Ti-Ru-Ir-Al compound TiRuIrAl [F-43m], (110) face, 12.8 Å film / r2SCAN / workfunction: 4.56 eV